Calculated properties

Formula & Space group & Functional & Effective mass of electrons [m_e] \\
\hline
Tl$_2$PdCl$_4$ & P4/mmm & r2SCAN+rVV10 & 0.94 \\
Tl$_3$Mn$_2$Br$_3$Cl$_4$ & Immm & r2SCAN+U+rVV10 & 0.58 \\
Ba$_2$NpS$_4$ & Pbam & r2SCAN+rVV10 & 8.10 \\
C$_{10}$H$_{28}$Cl$_4$P$_4$Si & P$\bar{1}$ & r2SCAN+rVV10 & 1.60 \\
C$_{19}$H$_{13}$N & C2/c & r2SCAN+rVV10 & 3.70 \\
BaMg$_2$S$_3$ & Immm & r2SCAN & 0.47 \\
C$_{24}$H$_{16}$Cl$_4$Cu$_2$FeN$_8$ & P$\bar{1}$ & r2SCAN+rVV10 & 5.50 \\
C$_{11}$H$_{10}$BrF$_3$N$_2$O$_3$S & P$\bar{1}$ & r2SCAN+rVV10 & 6.60 \\